With r²SCAN, we obtain for CuTa2O6 [P42/mnm] a largest spin moment on one atom of 0.692 μB.

Calculations on Al2In4PSb5 [P3m1] with PET-OMAD-S (machine-learned potential) (remark: without LO-TO splitting) yield a highest zone-center phonon frequency of 322 cm-1.

With PET-OMat-S+D3(BJ) (machine-learned potential), we obtain for Nb2Os3Sn2 [R3m] (ε_[0001] = -3%, uniaxial) a volume of 17.5 Å³/atom.

With HSE06+D3, we obtain for ordered GaTe0.25Se0.75 [R3m] a volume of 26.5 Å³/atom.

With LDA, we obtain for InGeP [R3m] a volume of 21.6 Å³/atom.

With PET-MAD-S 1.6 (machine-learned potential), we obtain for AgBaCl6 [R-3m] an elastic constant C44 of 20.91 GPa, a Poisson's ratio (Hill average) of 0.306, a longitudinal speed of sound in a polycrystal of 3.566 km/s, a transverse speed of sound in a polycrystal of 1.887 km/s and an elastic Debye temperature of 211.2 K.

Calculations on Ga3LaPt [I4mm] with MS-B86bl yield a density of states within about 0.2 eV of the Fermi level of 0.447 states/eV per atom.

With RPA@r2SCAN, we obtain for rock-salt HgS [Fm-3m] (remark: doubtful: it includes the strain energy of another functional's geometry) a formation energy of -0.11 eV/atom. When HgS (α, trigonal, P3121) is measured, the formation enthalpy is -59 kJ/mol.